First-principles data

Formula & Symmetry & System & Theory & Remark & ΔE_F* (r2SCAN) [eV] \\
\hline
monoclinic Cu8Ge3 (113) surface & C2/m, monoclinic & - & DFT-r2SCAN & - & -0.291 \\
monoclinic HfTa5C6 (111) surface & C2/m, monoclinic & - & DFT-r2SCAN & - & -2.529 \\
cubic CeNi4In (100) surface & F-43m, cubic & - & DFT-r2SCAN & - & -1.761 \\
Hf2CuGe4 & Cmcm & (171) surface & DFT-r2SCAN & - & -2.06 \\
orthorhombic Hf3Zr6N & Cmc21, orthorhombic & - & DFT-r2SCAN & −3.30 eV and −2.58 eV on other faces & -3.285 \\
tetragonal Ta4Nb4Mo (110) surface & I4/mmm, tetragonal & - & DFT-r2SCAN & - & -2.221 \\
trigonal Hf2Zr6N (0001) surface & P-3m1, trigonal & slab: large & DFT-r2SCAN & - & -3.166 \\
orthorhombic TiNbOs (010) surface & Cmcm, orthorhombic & slab: large & DFT-r2SCAN & - & -2.084 \\
orthorhombic Hf5Zr5Ga6 (100) surface & Amm2, orthorhombic & - & DFT-r2SCAN & - & -3.023 \\
cubic Ta3Al2N & P4132, cubic & - & DFT-r2SCAN & −2.43 eV and −2.55 eV on other faces & -2.735 \\
beta-Ta2N (11-21) surface & - & - & DFT-r2SCAN & - & -2.414 \\
orthorhombic ZrTa2C3 (010) surface & Immm, orthorhombic & - & DFT-r2SCAN & - & -1.567 \\
CuAl2-type Fe2B (101) surface & - & - & DFT-r2SCAN & - & -0.865 \\
monoclinic Zr4BN2 (001) surface & C2/m, monoclinic & slab: large & DFT-r2SCAN & - & -3.484 \\
cubic perovskite BaNbO3 & Pm-3m & (100) surface & DFT-r2SCAN & - & -2.727 \\
tetragonal Ta4Fe4Si7 (100) surface & I4/mmm, tetragonal & - & DFT-r2SCAN & - & -1.406 \\
tetragonal Zr4MnCu (211) surface & I422, tetragonal & slab: large & DFT-r2SCAN & - & -2.707 \\
rhombohedral Hf8C5 & R-3m, rhombohedral & - & DFT-r2SCAN & −3.24 eV on another face & -2.927 \\
orthorhombic ZrNb2Tc (112) surface & Immm, orthorhombic & - & DFT-r2SCAN & - & -2.356 \\
Ta11Pt4 & P42/mnm & (110) surface, slab: large & DFT-r2SCAN & - & -2.574 \\
FeB-type ZrGe (101) surface & - & slab: large & DFT-r2SCAN & - & -3.004 \\
tetragonal LaCo8Si5 (001) surface & I4/mcm, tetragonal & - & DFT-r2SCAN & - & -0.872 \\
Ti6As2O & C2/m & (310) surface & DFT-r2SCAN & - & -2.835 \\
cubic Fe7Ni (110) surface & Im-3m, cubic & - & DFT-r2SCAN & - & -1.383 \\